| Formula | Space group | Functional | CsRbPtC$_{2}$–CsKPtC$_{2}$ mixing energy (P3m1 endmembers as reference) [meV atom⁻¹] |
|---|---|---|---|
| ordered CsK$_{0.5}$Rb$_{0.5}$PtC$_{2}$ | Cm, no. 8 | N12 | -0.050 |